First-principles data

| compound | space group | case | method | result |
|---|---|---|---|---|
| rhombohedral BiCa2IrO6 | R-3 | 193Ir Mössbauer spectrum | DFT (r2SCAN) | isomer shift against Ir metal (Ir) -0.21 mm/s |
| Na3Mn(CO3)(PO4) | P21/m | - | r²SCAN+U | elastic constant (C44) 3.4 GPa; elastic constant (C55) 37.1 GPa; elastic constant (C66) 26.6 GPa; elastic constant (C15) -6.5 GPa; elastic constant (C25) -3.1 GPa; elastic constant (C35) -1.6 GPa |
| cubic Ni6Si2Yb3 | Im-3m | - | DFT (r2SCAN) | electrons outside the atoms per formula unit 0.10 |
| Fe4NiGe2 | R-3m | - | DFT (r2SCAN) | site moments (Ni) 0.27 μB; site moments (Ge) -0.05 μB |